DFT results

Crystal  Space group  Functional  Result
CuScSnS3  Cmc21  r²SCAN  C11 118 GPa; C12 32.5 GPa; C13 15.1 GPa; C22 75.5 GPa; C23 11.6 GPa; C33 103 GPa
Sn4ZnMn  #140  r²SCAN  C11 84.7 GPa; C12 27.4 GPa; C13 42.3 GPa; C33 96.6 GPa; C44 9.0 GPa; C66 31.6 GPa
Eu2BN2I  P21/m  r²SCAN  C44 11.6 GPa; C55 15.6 GPa; C66 19.7 GPa; C15 4.5 GPa; C25 4.5 GPa; C35 3.0 GPa
CuNiSc4  #216  r²SCAN  C11 120 GPa; C12 61.0 GPa; C44 23.0 GPa
Ga2MgO4  #8  r²SCAN  C46 -31.2 GPa
MnAl2  Cmcm  r²SCAN  C11 167 GPa; C12 48.9 GPa; C13 68.8 GPa; C22 220 GPa; C23 53.4 GPa; C33 186 GPa
CoTbSi2  #63  r²SCAN  C44 82.1 GPa; C55 51.5 GPa; C66 72.6 GPa
Os3URb2O12  #5  r²SCAN  C11 240 GPa; C12 78.4 GPa; C13 45.8 GPa; C22 250 GPa; C23 44.2 GPa; C33 168 GPa
Sr2Ag3  Immm  r²SCAN  C44 15.1 GPa; C55 13.3 GPa; C66 31.2 GPa
Mo2Sb3  #12  r²SCAN  C46 -11.8 GPa
Cr6W5Ti  #71  r²SCAN  C11 413 GPa; C12 152 GPa; C13 224 GPa; C22 481 GPa; C23 154 GPa; C33 413 GPa
Ni2AgTeO6  #1  r²SCAN+U  C24 17.3 GPa; C25 1.4 GPa; C26 -3.4 GPa; C34 17.7 GPa; C35 -9.2 GPa; C36 2.5 GPa
mangangordonite (MnAl2(PO4)2(OH)2·8H2O)  -  r²SCAN+U  C44 21.1 GPa; C55 29.9 GPa; C66 39.2 GPa; C14 2.5 GPa; C15 -4.3 GPa; C16 6.0 GPa
Ti4TaNb2  P-1  r²SCAN  C24 1.9 GPa; C25 -0.5 GPa; C26 -3.1 GPa; C34 -2.3 GPa; C35 -5.0 GPa; C36 5.2 GPa
Sr3Mg2Cu4  C2/m  r²SCAN  C11 54.8 GPa; C12 26.6 GPa; C13 22.5 GPa; C22 64.2 GPa; C23 39.7 GPa; C33 48.4 GPa
ZrNiZn2  Cmcm  r²SCAN  C11 182 GPa; C12 103 GPa; C13 128 GPa; C22 208 GPa; C23 102 GPa; C33 153 GPa
AgCu3Sr2Sb4  #115  r²SCAN  C11 88.4 GPa; C12 53.1 GPa; C13 51.3 GPa; C33 96.2 GPa; C44 26.2 GPa; C66 26.3 GPa
Ba3AgAl  P21/m  r²SCAN  C46 -0.5 GPa
Zr2Hf6N  #225  r²SCAN  C11 157 GPa; C12 94.8 GPa; C44 78.3 GPa
NiSi2P3  Imm2  r²SCAN  C11 196 GPa; C12 48.2 GPa; C13 84.8 GPa; C22 222 GPa; C23 85.9 GPa; C33 185 GPa
ZnCuLa  #187  r²SCAN  C11 97.9 GPa; C12 71.5 GPa; C13 50.2 GPa; C33 56.3 GPa; C44 13.7 GPa
ZrMgO3  #148  r²SCAN  C15 -12.7 GPa
GaScGe  #65  r²SCAN  C44 27.0 GPa; C55 65.9 GPa; C66 49.1 GPa
Ba2O(SO4)  C2/m  r²SCAN  C46 3.2 GPa